Computed values

Crystal, Space group, Method, High-frequency dielectric constant, RI, Refractive index anisotropy (Δn), Electronic zero-frequency reflectivity R(0), Electronic polarizability volume [Å³ per formula unit]
Ba2F8Mo, "C2/m, no. 12", DFT-HSE06, 2.21, 1.49, 0.055, 0.038, 13.8